Calculated properties

| crystal | space group | functional | result |
|---|---|---|---|
| orthorhombic Pd3K2Te4 | Fmmm | r²SCAN+rVV10 | mean net atomic charge of K from Bader analysis 0.81 e; mean net atomic charge of Pd from Bader analysis -0.23 e; mean net atomic charge of Te from Bader analysis -0.24 e |
| hexagonal ThBaN2 | P6_3/mmc | r²SCAN | mean net atomic charge of Ba from Bader analysis 1.31 e; mean net atomic charge of Th from Bader analysis 2.35 e; mean net atomic charge of N from Bader analysis -1.83 e |
| CrTiTaO6 | P-31c | r²SCAN+U | mean net atomic charge of Cr from Bader analysis 1.97 e; mean net atomic charge of Ti from Bader analysis 2.36 e; mean net atomic charge of Ta from Bader analysis 2.99 e; mean net atomic charge of O from Bader analysis -1.22 e |
| monoclinic Ru6Nb5Sc | P2/m | r²SCAN | mean net atomic charge of Sc from Bader analysis 1.52 e; mean net atomic charge of Nb from Bader analysis 1.12 e; mean net atomic charge of Ru from Bader analysis -1.19 e |
| orthorhombic RhMnLa2Si4 | Amm2 | r²SCAN | mean net atomic charge of La from Bader analysis 1.46 e; mean net atomic charge of Mn from Bader analysis 0.47 e; mean net atomic charge of Rh from Bader analysis -1.02 e; mean net atomic charge of Si from Bader analysis -0.59 e |
| tetragonal Au2ZnO4 | I4_1/amd | r²SCAN | mean net atomic charge of Zn from Bader analysis 1.41 e; mean net atomic charge of Au from Bader analysis 1.20 e; mean net atomic charge of O from Bader analysis -0.95 e |
| tetragonal Ga3Pt4La2Sb | P-4m2 | r²SCAN | mean net atomic charge of La from Bader analysis 1.68 e; mean net atomic charge of Pt from Bader analysis -1.26 e; mean net atomic charge of Ga from Bader analysis 0.46 e; mean net atomic charge of Sb from Bader analysis 0.31 e |
| orthorhombic RhCoY6 | Pmn2_1 | r²SCAN | mean net atomic charge of Y from Bader analysis 0.94 e; mean net atomic charge of Co from Bader analysis -2.72 e; mean net atomic charge of Rh from Bader analysis -2.89 e |
| orthorhombic RhY2Si3 | Fmmm | r²SCAN | mean net atomic charge of Y from Bader analysis 1.75 e; mean net atomic charge of Rh from Bader analysis -1.59 e; mean net atomic charge of Si from Bader analysis -0.64 e |
| rhombohedral AgNa2SbI6 | R3 | r²SCAN+rVV10 | mean net atomic charge of Na from Bader analysis 0.86 e; mean net atomic charge of Ag from Bader analysis 0.42 e; mean net atomic charge of Sb from Bader analysis 1.04 e; mean net atomic charge of I from Bader analysis -0.53 e |
| monoclinic C4H8AgNO4S2 | P2_1/c | r²SCAN+rVV10 | mean net atomic charge of Ag from Bader analysis 0.57 e; mean net atomic charge of C from Bader analysis 0.05 e; mean net atomic charge of O from Bader analysis -0.73 e; mean net atomic charge of N from Bader analysis 0.87 e; mean net atomic charge of H from Bader analysis 0.16 e; mean net atomic charge of S from Bader analysis 0.02 e |
| hexagonal Co3U2Ge | P6_3/mmc | r²SCAN | mean net atomic charge of U from Bader analysis 0.91 e; mean net atomic charge of Co from Bader analysis -0.47 e; mean net atomic charge of Ge from Bader analysis -0.41 e |
| PS2 | C2 | r²SCAN+rVV10 | mean net atomic charge of P from Bader analysis 0.86 e; mean net atomic charge of S from Bader analysis -0.43 e |
| VW2Mn5B2 | P4/mbm | r²SCAN | mean net atomic charge of V from Bader analysis 0.82 e; mean net atomic charge of W from Bader analysis 0.52 e; mean net atomic charge of Mn from Bader analysis -0.01 e; mean net atomic charge of B from Bader analysis -0.90 e |
| monoclinic W4O24P5 | Cc | r²SCAN+U | mean net atomic charge of W from Bader analysis 3.16 e; mean net atomic charge of P from Bader analysis 3.92 e; mean net atomic charge of O from Bader analysis -1.34 e |
| trigonal SrGeTeO6 | P-31c | r²SCAN | mean net atomic charge of Sr from Bader analysis 1.72 e; mean net atomic charge of Ge from Bader analysis 2.53 e; mean net atomic charge of Te from Bader analysis 3.42 e; mean net atomic charge of O from Bader analysis -1.28 e |
| LaS | P63/mmc | r²SCAN+rVV10 | mean net atomic charge of La from Bader analysis 1.48 e; mean net atomic charge of S from Bader analysis -1.48 e |
| tetragonal Au4AgCa5 | P4/mmm | r²SCAN | mean net atomic charge of Ca from Bader analysis 1.38 e; mean net atomic charge of Ag from Bader analysis -1.18 e; mean net atomic charge of Au from Bader analysis -1.43 e |
| tetragonal ordered Ba0.5Sr0.5Zn | P4/mmm | r²SCAN | mean net atomic charge of Ba from Bader analysis 1.03 e; mean net atomic charge of Sr from Bader analysis 1.23 e; mean net atomic charge of Zn from Bader analysis -1.13 e |
| cubic SnMnNb6 | Pm-3 | r²SCAN | mean net atomic charge of Nb from Bader analysis 0.25 e; mean net atomic charge of Mn from Bader analysis -0.43 e; mean net atomic charge of Sn from Bader analysis -1.05 e |
| Y4GaSe3 | Cmmm | r²SCAN | mean net atomic charge of Y from Bader analysis 1.71 e; mean net atomic charge of Ga from Bader analysis -2.14 e; mean net atomic charge of Se from Bader analysis -1.56 e |
| orthorhombic Sn3Au2Ba2 | Cmcm | r²SCAN | mean net atomic charge of Ba from Bader analysis 1.26 e; mean net atomic charge of Au from Bader analysis -0.76 e; mean net atomic charge of Sn from Bader analysis -0.33 e |
| ZrWAl | Imma | r²SCAN | mean net atomic charge of Zr from Bader analysis 1.34 e; mean net atomic charge of W from Bader analysis -2.33 e; mean net atomic charge of Al from Bader analysis 0.99 e |
| orthorhombic Np3CeO8 | Cmmm | r²SCAN+U | mean net atomic charge of Ce from Bader analysis 2.42 e; mean net atomic charge of Np from Bader analysis 2.57 e; mean net atomic charge of O from Bader analysis -1.27 e |